With r2SCAN+rVV10//rev-vdW-DF2, we obtain for HCOOH* dissociation to COOH* + H* on CH2CHCH2/Rh(211) with 2.8 CH2CHCH2 species/nm² (simulation cell of 1.07 nm² in the surface plane) (remark: the same calculation in rev-vdW-DF2 missed its lab check on clean surfaces' barriers; the layer rearranges into a higher form than its reference, and a lower one may exist; any barrier to entering the layer is left out; the slab's lower magnetic state isn't used) an apparent activation energy relative to the gas-phase reactant of -0.57 eV.